Simulation summary

Task: estimate the rev-vdW-DF2 result for iPr-amd adsorbed on Al/Cu-terminated η2-CuAl(001) (axes b < c < a) (iPr-amd: N,N'-diisopropylacetamidinate).
Answer: shortest bond from adsorbate N to surface Al 1.94 Å, longest C-C bond length within the adsorbate 1.53 Å and longest C-N bond length within the adsorbate 1.50 Å